{"formula": "bare Ru(0001)", "case": "Ga atom (bonded to 3 C, and to 3 Ru of the surface) of intact adsorbed GaEt3, coverage 0.99 per nm²", "xc": "r²SCAN+rVV10", "remark": "at best metastable, as a reacted form is lower", "Ga–C bond length [angstrom]": 2.03, "gallium–ruthenium bond distance to the surface [angstrom]": 2.60, "height relative to the topmost heavy atom of the surface before adsorption [angstrom]": 2.1}